Computed values

adsorption of SF<sub>6</sub> on fluorinated anatase TiO<sub>2</sub>(101) bearing 5.2 terminal and 5.2 bridging F per nm², adsorbed without dissociation, 0.86/nm² by r²SCAN+rVV10 → min. nonbonded d(F···Ti), F in adsorbate, Ti in surface 3.58 Å, largest change in sulfur-fluorine bond length on adsorption 0.009 Å